Computed values

formula & system & functional & remark & segregation energy from a substitutional site in bulk Cu (negative if bound) (most stable site) [eV] \\
\hline
Mn at the Σ9 (111)/(-1-15) asymmetric [1-10] tilt boundary of an fcc Cu bicrystal & one solute per 1.00 nm² of boundary area & RPBE & the same calculation in r2SCAN missed its lab check & -0.17 \\